Sr2CuGe2O7 (P-421m) | r2SCAN | mean Bader basin volume (Sr): 17.9 Å³ | mean Bader basin volume (Cu): 11.4 Å³ | mean Bader basin volume (Ge): 8.3 Å³ | mean Bader basin volume (O): 16.4 Å³
Rh2USi2 (I4/mmm) | r2SCAN | mean Bader basin volume (U): 19.9 Å³ | mean Bader basin volume (Rh): 17.8 Å³ | mean Bader basin volume (Si): 13.4 Å³
GaRu5Nb2B2 (P4/mbm) | r2SCAN | mean Bader basin volume (Nb): 12.7 Å³ | mean Bader basin volume (Ru): 15.4 Å³ | mean Bader basin volume (Ga): 11.3 Å³ | mean Bader basin volume (B): 7.1 Å³
LaRaBr5 (C2/c) | r2SCAN+rVV10 | mean Bader basin volume (Ra): 31.4 Å³ | mean Bader basin volume (La): 21.0 Å³ | mean Bader basin volume (Br): 35.2 Å³
Mg6Ir2Pd (P-3m1) | r2SCAN | mean Bader basin volume (Mg): 6.1 Å³ | mean Bader basin volume (Ir): 43.3 Å³ | mean Bader basin volume (Pd): 25.8 Å³
Ag2SrF4 (C2/m) | r2SCAN | mean Bader basin volume (Ag): 21.6 Å³ | mean Bader basin volume (Sr): 17.6 Å³ | mean Bader basin volume (F): 16.4 Å³
AuNi2Y5 (I4/mcm) | r2SCAN | mean Bader basin volume (Y): 18.8 Å³ | mean Bader basin volume (Ni): 26.9 Å³ | mean Bader basin volume (Au): 39.9 Å³
YNi2In3 (Cmcm) | r2SCAN | mean Bader basin volume (Y): 16.8 Å³ | mean Bader basin volume (Ni): 16.1 Å³ | mean Bader basin volume (In): 21.9 Å³
AuAgY2Se4 (P-6m2) | r2SCAN+rVV10 | mean Bader basin volume (Ag): 33.4 Å³ | mean Bader basin volume (Y): 15.2 Å³ | mean Bader basin volume (Au): 35.7 Å³ | mean Bader basin volume (Se): 34.9 Å³
CoMnCrSi (F-43m) | r2SCAN | mean Bader basin volume (Cr): 10.7 Å³ | mean Bader basin volume (Mn): 10.5 Å³ | mean Bader basin volume (Co): 11.9 Å³ | mean Bader basin volume (Si): 13.8 Å³
TiO (Cm) | r2SCAN+U | mean Bader basin volume (Ti): 10.1 Å³ | mean Bader basin volume (O): 11.9 Å³
Au4La2Ca3 (P21/c) | r2SCAN | mean Bader basin volume (Ca): 14.6 Å³ | mean Bader basin volume (La): 25.3 Å³ | mean Bader basin volume (Au): 37.0 Å³
Fe2AgKCl8 (P-3m1) | r2SCAN+U+rVV10 | mean Bader basin volume (K): 22.7 Å³ | mean Bader basin volume (Ag): 18.9 Å³ | mean Bader basin volume (Fe): 11.2 Å³ | mean Bader basin volume (Cl): 34.0 Å³
Be2ZnBaO4 (P-62c) | r2SCAN | mean Bader basin volume (Ba): 23.4 Å³ | mean Bader basin volume (Zn): 14.1 Å³ | mean Bader basin volume (Be): 1.4 Å³ | mean Bader basin volume (O): 14.0 Å³
Ti9Ta4Al11 (Cmmm) | r2SCAN | mean Bader basin volume (Ti): 12.9 Å³ | mean Bader basin volume (Ta): 21.0 Å³ | mean Bader basin volume (Al): 17.7 Å³
As3Se2 (R-3m) | r2SCAN+rVV10 | mean Bader basin volume (As): 20.4 Å³ | mean Bader basin volume (Se): 25.6 Å³
ZnLiKP2O7 (Pmc21) | r2SCAN | mean Bader basin volume (K): 21.9 Å³ | mean Bader basin volume (Li): 3.0 Å³ | mean Bader basin volume (Zn): 10.8 Å³ | mean Bader basin volume (P): 2.9 Å³ | mean Bader basin volume (O): 17.0 Å³
Cu2TaZrGe4 (P4mm) | r2SCAN | mean Bader basin volume (Zr): 14.0 Å³ | mean Bader basin volume (Ta): 15.0 Å³ | mean Bader basin volume (Cu): 12.4 Å³ | mean Bader basin volume (Ge): 18.0 Å³
C6H2F4 (C2/c) | r2SCAN+rVV10 | mean Bader basin volume (C): 8.9 Å³ | mean Bader basin volume (H): 6.0 Å³ | mean Bader basin volume (F): 15.1 Å³
Ca2Y3Pt2 (C2/m) | r2SCAN | mean Bader basin volume (Ca): 17.4 Å³ | mean Bader basin volume (Y): 26.5 Å³ | mean Bader basin volume (Pt): 41.9 Å³
Cr3Se3S (Cm) | r2SCAN | mean Bader basin volume (Cr): 10.9 Å³ | mean Bader basin volume (Se): 26.3 Å³ | mean Bader basin volume (S): 24.4 Å³
In2CaS4 (Cmcm) | r2SCAN | mean Bader basin volume (Ca): 13.5 Å³ | mean Bader basin volume (In): 15.2 Å³ | mean Bader basin volume (S): 27.0 Å³
K2Na(CO3)(HCO3)·2H2O (Pnma) | r2SCAN+rVV10 | mean Bader basin volume (K): 19.1 Å³ | mean Bader basin volume (Na): 8.6 Å³ | mean Bader basin volume (H): 1.6 Å³ | mean Bader basin volume (C): 3.7 Å³ | mean Bader basin volume (O): 17.4 Å³
LaCoIrSn2 (P4/nmm) | r2SCAN | mean Bader basin volume (La): 22.1 Å³ | mean Bader basin volume (Co): 17.1 Å³ | mean Bader basin volume (Ir): 23.2 Å³ | mean Bader basin volume (Sn): 21.4 Å³
tripod kagome Mg2Gd3Sb3O14 | r2SCAN | mean Bader basin volume (Gd): 14.3 Å³ | mean Bader basin volume (Mg): 5.1 Å³ | mean Bader basin volume (Sb): 8.8 Å³ | mean Bader basin volume (O): 13.7 Å³
PuPa3O8 (Pm-3m) | r2SCAN+U | mean Bader basin volume (Pa): 15.9 Å³ | mean Bader basin volume (Pu): 16.8 Å³ | mean Bader basin volume (O): 12.3 Å³
Sc6CBi2 (Fm-3m) | r2SCAN | mean Bader basin volume (Sc): 15.0 Å³ | mean Bader basin volume (C): 18.2 Å³ | mean Bader basin volume (Bi): 41.5 Å³
Cu2Ni9Co (P4/mmm) | r2SCAN | mean Bader basin volume (Co): 10.2 Å³ | mean Bader basin volume (Ni): 10.7 Å³ | mean Bader basin volume (Cu): 10.5 Å³
IrSnCrO6 (P42nm) | r2SCAN+U | mean Bader basin volume (Cr): 7.6 Å³ | mean Bader basin volume (Sn): 9.8 Å³ | mean Bader basin volume (Ir): 11.5 Å³ | mean Bader basin volume (O): 11.5 Å³
RhCaSi (P21/c) | r2SCAN | mean Bader basin volume (Ca): 13.3 Å³ | mean Bader basin volume (Rh): 25.0 Å³ | mean Bader basin volume (Si): 19.0 Å³
TaPbS2 (P63/mmc) | r2SCAN | mean Bader basin volume (Pb): 29.5 Å³ | mean Bader basin volume (Ta): 13.2 Å³ | mean Bader basin volume (S): 22.5 Å³
BaBiF5 (C2/c) | r2SCAN | mean Bader basin volume (Ba): 23.4 Å³ | mean Bader basin volume (Bi): 15.9 Å³ | mean Bader basin volume (F): 14.3 Å³